First-principles data

Q: What does PBEsol give for the (001) face of BaIn4Bi2 intermetallic (P42/mnm) (8.0 Å film)?
A: The work function is 3.57 eV.